formula; system; theory; remark; I-H separation at the saddle point for the dissociating bond [Å]; modulus of the imaginary harmonic frequency of the transition structure on a rigid slab [cm⁻¹]; net atomic Bader charges summed over the adsorbate in the transition state [e]; zero-point energy correction to the forward activation energy [eV]
reaction HI* → H* + I* on Al-terminated Al3Ta(110) precovered with 6.5 I per nm²; 1.4 nm² of surface per periodic cell; rev-vdW-DF2; the layer has a lower arrangement that the search missed; 1.86; 388; -0.34; -0.09
HI* dissociation into H* and I* on PF3-covered Ir(111) (PF3 coverage 2.9 nm⁻²); 1.03 nm² of surface per periodic cell; rev-vdW-DF2; the saddle is mainly another motion than the bond's breaking; 1.68; 285; 0.26; -0.03